formula	symmetry	functional	result
tetragonal Mg30NiVO32	P4/mmm	r2SCAN+U	Vzz at the Ni nucleus -1.04 ×10²¹ V/m²; quadrupole asymmetry parameter for nickel 0.00; Ni NQCC (absolute value) 4.07 MHz; highest ν_NQR(Ni) 2.03 MHz; Vzz at the V nucleus 0.32 ×10²¹ V/m²; quadrupole asymmetry parameter for vanadium 0.00
hexagonal LiAcSi	P63/mmc	r2SCAN	Vzz at the Li nucleus 0.33 ×10²¹ V/m²; quadrupole asymmetry parameter for lithium 0.00; Li NQCC (absolute value) 0.321 MHz; highest ν_NQR(Li) 0.160 MHz; Vzz at the Ac nucleus -6.08 ×10²¹ V/m²; quadrupole asymmetry parameter for actinium 0.00